We ran CCSD(T)//ωB97X-D3(BJ) on the gas-phase reaction SiH2I2 + PH3 → PH2SiHI2 + H2 (remark: the same calculation in ωB97M-V missed its lab check on activation energies; its basis overbinds saddles with such heavy atoms, so the barrier is probably too low) and found that its ΔH‡ (298 K, singlet path, vs. separated reactants) is 229.1 kJ mol⁻¹.
When gas-phase ligand exchange between TaH(CH3)2Cl2 and SiH4 to form TaH2(CH3)Cl2 and SiH3CH3 is calculated with r2SCAN-D4//ωB97X-D3(BJ) (remark: not checked against measurements), the ΔH‡ (298 K, singlet path, vs. separated reactants) is 86.9 kJ mol⁻¹.
When the formation of [RhH(acac)F] from [Rh(acac)] and HF by gas-phase oxidative addition (acac: acetylacetonate) is calculated with r2SCAN-D4//ωB97X-D3(BJ) (remark: the same calculation in ωB97M-V missed its lab check on activation energies; a ground state's spin is unsure), the ΔH‡ (298 K, singlet path, vs. separated reactants) is -59.2 kJ mol⁻¹.
When gas-phase ligand exchange between ReCl5 and Zn(C2H5)2 to form Re(C2H5)Cl4 and Zn(C2H5)Cl is calculated with PBE0-D3(BJ)//ωB97X-D3(BJ) (ωB97X-V for some structures) (remark: not checked against measurements; strong spin-orbit coupling is left out), the 298 K activation enthalpy for the triplet channel measured from the separated-reactant asymptote is -20.5 kJ mol⁻¹.
We ran CCSD(T)//ωB97X-D3(BJ) on gas-phase ligand exchange between RhCl3 and SiH(CH3)3 to form RhHCl2 and SiCl(CH3)3 (remark: not checked against measurements; the saddle lies below the separated products; a ground state's spin is unsure; its basis overbinds saddles with such heavy atoms, so the barrier is probably too low) and found that its ΔH‡ (298 K, singlet path, vs. separated reactants) is -138.6 kJ mol⁻¹.
When the gas-phase protolysis Cu(P(CH3)3)Cp + HCl → Cu(P(CH3)3)Cl + CpH is calculated with PW6B95-D3(BJ)//ωB97X-D3(BJ) (remark: the same calculation in ωB97M-V missed its lab check on activation energies), the ΔH‡ (298 K, singlet path, vs. separated reactants) is 1.0 kJ mol⁻¹.
We ran CCSD(T)//ωB97X-D3(BJ) on the gas-phase reaction Nb(CH3)3Cl2 + N2H4 → Nb(NH2NH)(CH3)2Cl2 + CH4 (remark: the same calculation in ωB97M-V missed its lab check on activation energies; its basis overbinds saddles with such heavy atoms, so the barrier is probably too low) and found that its ΔH‡ (298 K, singlet path, vs. separated reactants) is -0.9 kJ mol⁻¹.
We ran r2SCAN-D4//ωB97X-D3(BJ) on the gas-phase reaction ReCl5 + N2H4 → Re(NH2NH)Cl4 + HCl (remark: the same calculation in ωB97M-V missed its lab check on activation energies; strong spin-orbit coupling is left out) and found that its 298 K activation enthalpy for the triplet channel measured from the separated-reactant asymptote is -58.9 kJ mol⁻¹.
We ran ωB97M-V//ωB97X-D3(BJ) on the gas-phase silylation WO2Cl2 + Si2Cl6 → WO2(SiCl3)Cl + SiCl4 (remark: not checked against measurements) and found that its ΔH‡ (298 K, singlet path, vs. separated reactants) is 229.4 kJ mol⁻¹.
When the gas-phase insertion MoCp2Cl2 + SiCl2 → Mo(SiCl3)Cp2Cl is calculated with r2SCAN-D4//ωB97X-D3(BJ) (remark: the same calculation in ωB97M-V missed its lab check on activation energies; spin-contaminated), the ΔH‡ (298 K, singlet path, vs. separated reactants) is -17.3 kJ mol⁻¹.
We ran PBE0-D3(BJ)//ωB97X-D3(BJ) on RhH(CO)3 + N2H4 → RhH(NH2)2(CO)3 (gas phase, oxidative addition) (remark: the same calculation in ωB97M-V missed its lab check on activation energies; spin-contaminated) and found that its ΔH‡ (298 K, singlet path, vs. separated reactants) is 224.2 kJ mol⁻¹.
When the gas-phase reaction Ti(CH3)Cl3 + N2H4 → Ti(NH2NH)Cl3 + CH4 is calculated with PW6B95-D3(BJ)//ωB97X-D3(BJ) (remark: the same calculation in ωB97M-V missed its lab check on activation energies), the ΔH‡ (298 K, singlet path, vs. separated reactants) is 19.6 kJ mol⁻¹.
We ran ωB97M-V//ωB97X-D3(BJ) on the B(CH2)(CH3)2 + NH3 abstraction channel of the gas-phase B(CH3)3 + NH2 reaction (remark: this method missed its lab check on activation energies) and found that its ΔH‡(298 K) relative to separated reactants on the doublet surface is 24.5 kJ mol⁻¹.
When the gas-phase protolysis Ta(N(CH3)2)5 + CH3CH(CH3)OH → Ta(CH3CH(CH3)O)(N(CH3)2)4 + HN(CH3)2 is calculated with PBE0-D3(BJ)//ωB97X-D3(BJ) (remark: the same calculation in ωB97M-V missed its lab check on activation energies), the ΔH‡ (298 K, singlet path, vs. separated reactants) is -23.1 kJ mol⁻¹.
When the gas-phase metathesis (C5H5)2MoH2 + SiCl4 → (C5H5)2MoHCl + SiHCl3 is calculated with r2SCAN-D4//ωB97X-D3(BJ) (remark: not checked against measurements), the ΔH‡ (298 K, singlet path, vs. separated reactants) is 133.7 kJ mol⁻¹.
We ran PW6B95-D3(BJ)//ωB97X-D3(BJ) on the gas-phase reaction MoH2Cp2 + Si(OOH)(OSiH3)3 → MoH(OOSi(OSiH3)3)Cp2 + H2 (second reactant: a molecular model of a hydroperoxide; surface modeled: silica) (remark: not checked against measurements; another of the model's groups binds in the highest saddle, which may lie too low) and found that its ΔH‡ (298 K, singlet path, vs. separated reactants) is 111.2 kJ mol⁻¹.
When the gas-phase oxidative addition Mo(EtCp)2 + SiH4 → MoH(EtCp)2(SiH3) is calculated with ωB97M-V//ωB97X-D3(BJ) (remark: this method missed its lab check on activation energies; spin-contaminated), the ΔH‡ (298 K, singlet path, vs. separated reactants) is 38.5 kJ mol⁻¹.
When the gas-phase protolysis AlH2(CH3) + H2 → AlH3 + CH4 is calculated with CCSD(T)//ωB97X-D3(BJ) (remark: the same calculation in ωB97M-V missed its lab check on activation energies), the ΔH‡ (298 K, singlet path, vs. separated reactants) is 114.7 kJ mol⁻¹.
We ran r2SCAN-D4//ωB97X-D3(BJ) on gas-phase ligand exchange between NbBr5 and SiH2I2 to form NbBr4I and SiH2BrI (remark: not checked against measurements) and found that its ΔH‡ (298 K, singlet path, vs. separated reactants) is 70.8 kJ mol⁻¹.
When the gas-phase protolysis Si(OCH3)4 + HI → SiI(OCH3)3 + CH3OH is calculated with r2SCAN-D4//ωB97X-D3(BJ) (remark: the same calculation in ωB97M-V missed its lab check on activation energies), the ΔH‡ (298 K, singlet path, vs. separated reactants) is 72.8 kJ mol⁻¹.
We ran ωB97M-V//ωB97X-D3(BJ) on NiCl2 + CH4 → NiH(CH3)Cl2 (gas phase, oxidative addition) (remark: this method missed its lab check on activation energies) and found that its 298 K activation enthalpy for the triplet channel measured from the separated-reactant asymptote is 281.4 kJ mol⁻¹.
We ran PW6B95-D3(BJ)//ωB97X-D3(BJ) on the gas-phase reaction Nb(CH3)3Cl2 + HI → Nb(CH3)2Cl2I + CH4 (remark: the same calculation in ωB97M-V missed its lab check on activation energies) and found that its ΔH‡ (298 K, singlet path, vs. separated reactants) is 29.5 kJ mol⁻¹.
When gas-phase ligand exchange between SiH2(OCH3)2 and AlH3 to form SiH3OCH3 and AlH2(CH3O) is calculated with CCSD(T)//ωB97X-D3(BJ) (remark: not checked against measurements; the saddle lies below the separated products), the ΔH‡ (298 K, singlet path, vs. separated reactants) is -49.7 kJ mol⁻¹.
When the gas-phase reaction SiH2ClOH + H2O → SiH2(OH)2 + HCl is calculated with r2SCAN-D4//ωB97X-D3(BJ) (remark: the same calculation in ωB97M-V missed its lab check on activation energies), the ΔH‡ (298 K, singlet path, vs. separated reactants) is 57.7 kJ mol⁻¹.